Simulation summary

formula, system, method, remark, result
perovskite BaZrO3 with 1 In substituting for Zr and 1 H interstitial per 8 formula units, "cell relaxed to zero stress, most favorable configuration found, in space group Pm", r2SCAN+rVV10, not checked against measurements, effective coordination number of Zr 6; largest displacement of Zr from its ideal site 0.11 Å; mean bond length of In 2.145 Å; shortest bond of In 2.079 Å; effective coordination number of In 5.9; largest displacement of In from its ideal site 0.11 Å
8-formula-unit perovskite BaZrO3 cell containing 2 Er in place of Zr and 1 vacant O site, "zero-stress geometry, most favorable configuration found, SG Pmm2", r2SCAN+rVV10, not checked against measurements, effective coordination number of Zr 6; largest displacement of Zr from its ideal site 0.04 Å; mean bond length of Er 2.140 Å; shortest bond of Er 2.033 Å; effective coordination number of Er 4.9; largest displacement of Er from its ideal site 0.09 Å